Simulation summary

| Formula | Space group | System | Theory | Remark | Result |
|---|---|---|---|---|---|
| tetragonal Zn$_{2}$SnGeAs$_{4}$ | #82 | 1/1 SL | HSE06 | doubtful: a label or description may not fit the structure that was computed | average volume per atom 24.1 Å3/atom |
| tetragonal ZrNi$_{2}$Si$_{2}$ | #139 | - | HSE06 | - | average DOS within approximately ±0.4 eV of the Fermi level 0.383 states/eV per atom |